Calculated properties

Task: estimate the PBEsol result for Na₂InSbBr₆ in R3.
Answer: elastic stiffness c33 22.83 GPa, elastic stiffness c44 7.45 GPa, Γ-point frequency of the computational cell's topmost phonon branch 166.6 cm^-1, polycrystalline Poisson's ratio ν (Hill average) 0.366, polycrystalline longitudinal elastic wave velocity v_l 2.467 km s⁻¹ and transverse wave speed c_T in a polycrystalline solid 1.134 km s⁻¹

Task: estimate the r2SCAN result for Ac2S2Te in P-3m1.
Answer: V/N 33.6 Å³ per atom

Q: What does r2SCAN give for RbSrRhF₆ in P312 (remark: without LO-TO splitting)?
A: The ω_max(Γ) is 521 cm^-1.

Q: What does MACE-MPA-0 (machine-learned potential) give for ScCuSe₂ in P4̄2₁m?
A: The V/N is 20.4 Å³ per atom.

Task: estimate the optB86b-vdW result for GeBi₄Te₇ in P3̄m1 (-2.4% uniaxial strain along [11-20], other dimensions held).
Answer: strain energy 4.722 meV atom⁻¹ and uniaxial stress σ (positive in tension) -1.925 GPa

Task: estimate the LDA result for AuS in C2/m (-2.25% biaxial strain in the (100) plane, other dimensions held) (remark: doubtful: it relaxed to a cell whose proportions differ from the given one's by over 8%).
Answer: strain energy 9.894 meV atom⁻¹ and average in-plane stress (tensile positive) -3.949 GPa

Task: estimate the r2SCAN result for BiNbO4 in Cm.
Answer: formation enthalpy -2.22 eV per atom

Task: estimate the PBEsol result for SrPdCuGe₂ in I4̄m2 (at 4 GPa) (remark: without LO-TO splitting).
Answer: ω_max(Γ) 230 cm^-1